trigonal Pb5SnSe6 (#164), +1% (11-20) biaxial strain by PBEsol -> cell volume per atom 28.4 A^3/atom
monoclinic In2CdTe2 (#11) by PBEsol -> N(E) within ~0.2 eV of EF 0.328 states/eV per atom